Calculated properties

When the aqueous Al(OH)F(H2O)-NHAl(OH)2(H2O) + H3PO4 reaction (Al–N cleavage, AlN cluster model) (3 added explicit waters, c(etchant) = 1 mol/L, via initial addition of the new group to the metal) is calculated with LC-ωPBE-D3(BJ)/SMD//B3LYP-D4 (remark: this method missed its lab check; the change with temperature is unreliable; rough, as its top isn't a saddle; the metal has fewer neighbors than in many solids, so may react far more easily than its film; the metal may hold too few waters; ωB97M-V's barriers on metals are below measured ones; forms with a further bridge, which can be much lower, were left out), the log10 of the reaction rate per bond in 1/s from the Eyring equation at 80 °C with 1 M etchant is 2.9 and the log10 of the reaction rate per bond in 1/s from the Eyring equation at 160 °C with 1 M etchant is 4.9. We ran CCSD(T)//ωB97X-D3(BJ) on the gas-phase dissociative electron attachment e⁻ + Mo(NtBu)F → Mo(NtBu) + F⁻ (remark: not checked against measurements; some of this molecule's thresholds have a large triples correction; a ground state's spin is unsure; spin-contaminated) and found that its minimum energy thermochemically required for the reaction at 0 K is 2.82 eV.